Calculated properties

Calculations on a Cl atom (in Cl3Hf; bonded to Hf, and to Ru of the surface; one of 2 alike) of the adsorbed product of the step HfCl4 → HfCl3* + Cl* on bare Ru(0001) (coverage 0.99 per nm²) with PBEsol ΔSCF on r²SCAN+rVV10 geometries (remark: not checked against measurements; the product may have lower forms) yield a core-level Cl 2p3/2 binding-energy shift (relative to Cl bonded to Hf in gaseous HfCl4, after adding the adsorbate-free surface's work function) of -1.83 eV.